DFT results

Calculations on B2 PrCd with DFT-r2SCAN (remark: without LO-TO splitting) yield a highest Γ-point phonon frequency of 104 1/cm.

Calculations on Sr2BiAuO6 (C2/m) with DFT-r2SCAN yield a band center of the strongest IR absorption of 603 1/cm, an intensity of the strongest IR band of 1280 km/mol, a total infrared intensity of 6168 km/mol and a highest infrared-active longitudinal optical mode frequency of 692 1/cm.

With HSE06 + spin-orbit coupling, we obtain for p-type conduction in BaMoON2 (C222_1) a maximum power factor divided by relaxation time at 300 K of 17 ×10¹⁰ W/(m K² s), a maximum power factor divided by relaxation time at 600 K of 26 ×10¹⁰ W/(m K² s) and a maximum power factor divided by relaxation time at 900 K of 29 ×10¹⁰ W/(m K² s).

With r2SCAN + spin-orbit coupling, we obtain for electrons in Ti3GaC2 (P63/mmc) (remark: The undoped crystal's own electrons and holes change the coefficient by 10 μV/K or more up to 10²¹ per cm³ at 300 K, up to 10²¹ at 600 K and up to 10²¹ at 900 K, and the second set's often at heavier doping and lower temperature too. Those values, of which some even have their sign reversed, hang on the overlap, and on giving electrons and holes the same relaxation time. r2SCAN can close a real gap. HSE06 gives these bands no gap) a Seebeck coefficient S at T = 600 K and doping concentration 1e+18 cm⁻³ of 21 uV/K, a Seebeck coefficient S at T = 600 K and doping concentration 1e+19 cm⁻³ of 21 uV/K, a Seebeck coefficient S at T = 600 K and doping concentration 1e+20 cm⁻³ of 21 uV/K and a Seebeck coefficient S at T = 600 K and doping concentration 1e+21 cm⁻³ of 22 uV/K.